First-principles data

Within LAK on r²SCAN geometries, an O atom (bonded to 1 In, 1 Ga and 2 Zn; 3.55 Å from the defect) at interstitial H (charge -1; as a hydroxyl; nearest metals Zn at 2.3 Å, Zn at 2.5 Å, Zn at 2.6 Å, In at 2.9 Å and Zn at 2.9 Å) in amorphous indium gallium zinc oxide with an atomic ratio of In:Ga:Zn = 1:1:2 (remark: such values missed their lab check; a learned potential made the glass; it may ionize in a larger cell; metals trap two of the electrons, and in HSE06 such forms are almost never as stable as charge +1; includes a lasting rearrangement of the glass; the sign means little, as η is near 1) is found to have a ¹⁷O QCC (C_Q) of -2.12 MHz. Within r²SCAN-D4//PBE0-D3(BJ), the gas-phase reaction InCl2(OCH2CF3) → InCl2 + OCH2CF3 (remark: not checked against measurements) is found to have a ΔH_diss(298 K) of the bond of 282.5 kJ/mol. Within r²SCAN with a full core hole, an O atom (neighbours Ga at 1.84 Å (which has 4 O), Ga at 1.85 Å (4 O), In at 2.16 Å (5 O); 2.94 Å from the defect) at an O vacancy (charge 0; the missing O was bonded to 2 Ga and 1 Zn; nearest metals Zn at 1.4 Å, Ga at 1.7 Å, Ga at 2.8 Å, Ga at 3.6 Å and In at 3.7 Å) in low-density amorphous InGaZnO4 (5.24 g/cm³) (remark: such values missed their lab check; a learned potential made the glass) is found to have an O K-edge absorption onset shift relative to the same atom without the defect of -0.31 eV and an O K-edge absorption centroid shift relative to the same atom without the defect of 0.04 eV. HF on GaN(0001) with 75% of top Ga sites capped by NH2 and 25% by NH3 (coverage 0.95 per nm², reacted: split into F (on Ga) and H (on N), 1 F-H bond opened) was studied in RPBE-D3//r²SCAN+rVV10 (remark: not checked against measurements; the slab has an unscreened polarization field; other products may be lower), where its adsorption energy of the reacted state relative to the gas-phase molecule (negative if exothermic) equals -1.24 eV. Within optB88-vdW//r²SCAN+rVV10, the reaction [C4H9S]* + Hf(NMe2)4 → NMe2* + [C4H9S]Hf(NMe2)3 (Hf(NMe2)4 = tetrakis(dimethylamido)hafnium) at a full inhibitor layer of butanethiol (bound by BuSH → C4H9S* + H*; 5.1 per nm²) on bare C54-TiSi2(001) slab (simulation cell cross-section 1.57 nm²) (remark: not checked against measurements; from a constrained structure, not a true saddle; the slab has a lower form) is found to have a transition-state energy relative to the separated reactants of 3.79 eV and an activation energy Ea referenced to the adsorbed state of 4.57 eV. Within HSE06 on r²SCAN geometries, an O atom (bonded to 3 In and 1 Ga at 1.93 to 2.35 Å) in amorphous indium gallium zinc oxide with an atomic ratio of In:Ga:Zn = 5:1:6 (defect-free quenched configuration #4) (remark: such values missed their lab check; a learned potential made the glass) is found to have a ¹⁷O QCC (C_Q) of -2.23 MHz. the gas-phase reaction Co(acnac)2 → Co(acnac) + acnac (acnac: 4-methylamino-3-penten-2-onato) was studied in PBE0-D3(BJ) (remark: a ground state's spin is unsure), where its interatomic distance from cobalt to the nitrogen atom of the leaving ligand in the reactant equals 1.962 angstrom, its interatomic distance from cobalt to the oxygen atom of the leaving ligand in the reactant equals 1.926 angstrom, its sum of Wiberg-Mayer bond orders to the leaving ligand equals 0.67, its q_Bader(leaving ligand) in the reactant equals -0.66 e and its De (frozen fragment geometries) equals 511 kJ/mol. wurtzite AlN doped with 29.2% Sc on the cation sites (fully relaxed, single Al34Sc14N48 SQS, single domain) was studied in r²SCAN+rVV10, where its piezoelectric coefficient d33 equals 17.1 pm/V, its piezoelectric coefficient d31 equals -6.3 pm/V, its piezoelectric coefficient d15 equals -2.5 pm/V and its effective piezoelectric coefficient d33,f of a clamped film along c equals 9.91 pm/V.